Simulation summary

| Compound | Symmetry | Functional | Remark | Cell volume per atom [Å³ per atom] |
|---|---|---|---|---|
| Al3As2P | Imm2, no. 44 | PET-OMat-S (machine-learned potential) | - | 22.6 |
| Pd2Ni3 | I4/mmm | SevenNet-l3i5 (machine-learned potential) | doubtful: it relaxed to a cell whose proportions differ from the given one's by over 8% | 13.5 |